{"compound": "the gas-phase ion-pair formation e⁻ + SiH3(iPr) → SiH3⁻ + iPr⁺ + e⁻", "method": "r2SCAN-D4//ωB97X-D3(BJ)", "remark": "not checked against measurements", "minimum energy thermochemically required for the reaction at 0 K [eV]": 9.20}
{"compound": "gas-phase ion-pair formation e⁻ + WO2(NMe2)2 → WO2(NMe2)⁻ + NMe2⁺ + e⁻", "method": "r2SCAN-D4//ωB97X-D3(BJ)", "remark": "not checked against measurements; a ground state's spin is unsure; the ion is taken intact, though it has a lower isomer", "minimum energy thermochemically required for the reaction at 0 K [eV]": 10.77}
{"compound": "gas-phase ion-pair formation e⁻ + GeMe3(tBu) → GeMe3⁻ + tBu⁺ + e⁻", "method": "PBE0-D3(BJ)//ωB97X-D3(BJ)", "remark": "not checked against measurements", "minimum energy thermochemically required for the reaction at 0 K [eV]": 8.54}
{"compound": "the gas-phase dissociative electron attachment e⁻ + SiF2Cl → SiF2 + Cl⁻", "method": "B2GP-PLYP-D3(BJ)//ωB97X-D3(BJ)", "remark": "not checked against measurements", "minimum energy thermochemically required for the reaction at 0 K [eV]": -0.88}